Ti2WAl2 in P4/mbm by vdW-DF2 => density of states within about 0.2 eV of the Fermi energy 0.757 states/eV per atom
Cr2Rh3Cu in P4/mmm by PBEsol+DMFT => largest screened d-shell local moment in the paramagnetic phase 0.645 Bohr magnetons, largest instantaneous d-shell magnetic moment 2.198 Bohr magnetons, quasiparticle mass enhancement 1.430
GeSb2Te4 (GST124), 2D sheet, +2% uniaxial strain along the shortest lattice vector, other dimensions fixed by PBEsol (remark: doubtful: the gap is so narrow that the bands may be inverted) => electron band mass 0.10 mₑ
TaRe3S5Te3 in Pm by HSE06+D3(BJ) (remark: doubtful: it includes the strain energy of another functional's geometry) => formation energy per atom -0.52 eV atom⁻¹
Fe5Ir in Amm2, +0.75% shear deformation between [100] and [001] by optB86b-vdW => density of states within about 0.2 eV of the Fermi energy 1.262 states/eV per atom
CoCu5Ni2 in I4/mmm by r2SCAN => formation energy per atom 0.10 eV atom⁻¹
Ba2ZnAl in Imm2 by optB88-vdW (remark: without LO-TO splitting) => top zone-centre optical mode 202 cm-1
CoPtNiSi3 in Pmm2, biaxially strained by +0.5% in the (100) plane by PBEsol => average volume per atom 13.4 A^3/atom
Sr2Zn3Al5 in P-4m2 by r2SCAN => formation energy per atom -0.28 eV atom⁻¹
Mn2Sn in P-62m, spin-restricted by PBEsol => density of states within about 0.2 eV of the Fermi energy 1.744 states/eV per atom
Sr in Im-3m by r2SCAN+rVV10 => density of states within about 0.2 eV of the Fermi energy 1.492 states/eV per atom, Fermi-surface average of v_F 2.847 10⁵ m/s, Voigt–Reuss–Hill shear modulus 4.48 GPa, aggregate Young's modulus Y (VRH) 11.84 GPa, c11 12.26 GPa, c12 10.37 GPa; vs observed: Sr (Fm-3m): shear modulus = 6.03 GPa; Sr (α (A1), Fm-3m): Young's modulus = 15.7 GPa (298 K)
Ba2FeNbO6 (barium iron niobate) in Fm-3m by r2SCAN => max. atomic spin moment m_s 4.120 Bohr magnetons, energy relative to the P4/mmm phase -33.65 meV per atom
C8H18N2Te4 in C2/m by mBEEF => hole eff. mass (directional harmonic avg.) 1.348 mₑ
HfTiTl4Al6 in I-42m by PET-MAD-S 1.6 (machine-learned potential) (remark: without LO-TO splitting) => top zone-centre optical mode 293 cm-1
Mg3NiO4 in Cmmm by r2SCAN+rVV10 => hole eff. mass (directional harmonic avg.) 2.381 mₑ, max. atomic spin moment m_s 1.674 Bohr magnetons
InGa3AsSb3 in Amm2 by MN15 (remark: doubtful: the k-mesh, or the interpolation on it, may be too coarse) => calculated smallest valence-to-conduction band gap at the same k-point 0.430 eV